Calculated properties

originally adsorbate-free bixbyite In2O3(111) following oxygen-to-bromine exchange (5.1 O removed per nm², 2 Br added per O removed) (periodic surface cell, 1.78 nm² in area) was studied in RPBE//r2SCAN+rVV10 (remark: a rebuilt layer, which a real surface needn't reach), where its modification-induced vacuum level shift, measured against the potential deep inside the slab equals 1.73 eV.

Within rev-vdW-DF2//r2SCAN+rVV10, surface-hydroxylated hexagonal La2O3(0001) with a rearranged, OH-bearing structure, after replacement of 7.5 × 10¹⁴ OH/cm² with Cl (periodic surface cell, 1.20 nm² in area) (remark: a rebuilt layer, which a real surface needn't reach) is found to have a modification-induced vacuum level shift, measured against the potential deep inside the slab of 2.99 eV.

Within RPBE//r2SCAN+rVV10, β-Si3N4(10-10) (clean starting surface, Cl(ads) surface density 9.1 nm⁻²) (periodic surface cell, 1.32 nm² in area) (remark: a rebuilt layer, which a real surface needn't reach) is found to have a modification-induced vacuum level shift, measured against the potential deep inside the slab of 0.07 eV.

initially clean monoclinic ZrO2(-111) with 3.0 × 10¹⁴ O atoms per cm² replaced, each by 2 F atoms (periodic surface cell, 1.33 nm² in area) was studied in rev-vdW-DF2//r2SCAN+rVV10, where its modification-induced vacuum level shift, measured against the potential deep inside the slab equals 0.54 eV.

Within rev-vdW-DF2//r2SCAN+rVV10, hydroxylated anatase TiO2(001) at 4.7 terminal OH per 100 Å² after adsorbing 6.2 HF per 100 Å² (periodic surface cell, 1.28 nm² in area) (remark: a rebuilt layer, which a real surface needn't reach) is found to have a modification-induced vacuum level shift, measured against the potential deep inside the slab of -0.43 eV.

Within RPBE//r2SCAN+rVV10, Si(100)-(2×1), with one H on each dimer atom, after replacing 0.8 H per nm² by F (1.18 nm² cell) (remark: r2SCAN+rVV10 missed its lab check on level shifts) is found to have a modification-induced vacuum level shift, measured against the potential deep inside the slab of 0.18 eV.

initially unpassivated, dimerized germanium (100) in the buckled p(2×2) structure, after adsorbing 0.8 oxygen atoms per nm² (periodic surface cell, 1.28 nm² in area) was studied in r2SCAN+rVV10 (remark: a rebuilt layer, which a real surface needn't reach; this method missed its lab check on level shifts), where its modification-induced vacuum level shift, measured against the potential deep inside the slab equals 0.05 eV.

initially clean monoclinic HfO2(-111) with 6.9 × 10¹⁴ O atoms per cm² replaced, each by 2 Cl atoms (periodic surface cell, 1.31 nm² in area) was studied in rev-vdW-DF2//r2SCAN+rVV10 (remark: a rebuilt layer, which a real surface needn't reach), where its modification-induced vacuum level shift, measured against the potential deep inside the slab equals 1.86 eV.

α-Al2O3(0001) (initially bare) after replacement of 0.7 O/nm² with 2 F per O (periodic surface cell, 1.37 nm² in area) was studied in HSE06//r2SCAN+rVV10, where its modification-induced vacuum level shift, measured against the potential deep inside the slab equals 0.57 eV.

initially clean InP(110) after adsorption of 5.4 H atoms per nm² (periodic surface cell, 1.47 nm² in area) was studied in HSE06//r2SCAN+rVV10 (remark: r2SCAN+rVV10 missed its lab check on level shifts), where its modification-induced vacuum level shift, measured against the potential deep inside the slab equals -0.28 eV.

a reorganized amorphous SiO2 surface with free OH sites after HCl adsorption to a coverage of 4.1 nm⁻² (periodic surface cell, 1.45 nm² in area) was studied in RPBE//r2SCAN+rVV10 (remark: a rebuilt layer, which a real surface needn't reach; one patch of a glass that a learned potential made), where its modification-induced vacuum level shift, measured against the potential deep inside the slab equals 0.25 eV.

Within HSE06//r2SCAN+rVV10, AlN(10-10), with one NH2 on each top Al and one H on each top N, after replacing 4.3 NH2 per nm² by Cl (periodic surface cell, 0.93 nm² in area) is found to have a modification-induced vacuum level shift, measured against the potential deep inside the slab of 0.65 eV.

Within rev-vdW-DF2//r2SCAN+rVV10, OH-terminated β-Ga2O3(010) (5.8 terminal and 5.8 bridging groups per nm²) after exchange of 0.7 OH groups per nm² for fluorine (periodic surface cell, 1.37 nm² in area) is found to have a modification-induced vacuum level shift, measured against the potential deep inside the slab of 0.25 eV.

hydroxylated wurtzite ZnO(0001) with 5.6 nm⁻² bridging OH, dosed to an adsorbed HF coverage of 5.5 nm⁻² (periodic surface cell, 1.08 nm² in area) was studied in HSE06//r2SCAN+rVV10 (remark: a rebuilt layer, which a real surface needn't reach; the polar slab has an unscreened field), where its modification-induced vacuum level shift, measured against the potential deep inside the slab equals 3.35 eV.

initially bare diamond(100), with symmetric dimers (2×1), after adsorbing 23.7 H per nm² (1.01 nm² cell) was studied in rev-vdW-DF2//r2SCAN+rVV10 (remark: a rebuilt layer, which a real surface needn't reach; r2SCAN+rVV10 missed its lab check on level shifts; r2SCAN+rVV10's magnetism here may be an artefact), where its modification-induced vacuum level shift, measured against the potential deep inside the slab equals -2.79 eV.

4H-SiC(0001), with one H on each top Si atom, after adsorbing 1.0 O per nm² (periodic surface cell, 0.98 nm² in area) was studied in HSE06//r2SCAN+rVV10 (remark: on the hexagonally stacked one of this polytype's two terraces; r2SCAN+rVV10 missed its lab check on level shifts), where its modification-induced vacuum level shift, measured against the potential deep inside the slab equals -0.09 eV.

Within r2SCAN+rVV10, one-layer-thick MoS2 with 2.9 × 10¹⁴ S atoms/cm² each replaced by 2 O (periodic surface cell, 1.40 nm² in area) (remark: a rebuilt layer, which a real surface needn't reach; this coverage is unstable against its neighbours, or a lower structure was missed) is found to have a modification-induced vacuum level shift, measured against the potential deep inside the slab of 0.29 eV.